Simulation summary

formula; space group; system; functional; remark; result
MgZnO2; P3m1; (0001)-plane biaxial strain: -0.75%; DFT (PBEsol); -; "energy relative to the unstrained cell 0.927 meV/atom; mean in-plane stress, positive in tension -1.550 GPa"
TiSnS4; P-3m1; -; DFT-LDA; -; calculated smallest direct gap 0.450 eV
Al4TeSeS2; -; ultrathin sheet; DFT (r2SCAN); doubtful; electron affinity 3.8 eV
WSO6; P4mm; -; revTPSS; doubtful; hole mass (harmonic mean over directions) 1.433 m_e